Within BEEF-vdW on rev-vdW-DF2 geometries, an ordered monolayer of the alcohol C8H18O (R-OH → RO* + ½ H2, R = octyl) on (111) face of bare copper (molecular coverage 3.64 nm⁻², 1 per periodic cell) (remark: this kind of calculation missed its lab check; such changes were mostly too negative) is found to have a WF shift vs. uncoated substrate of -1.38 eV.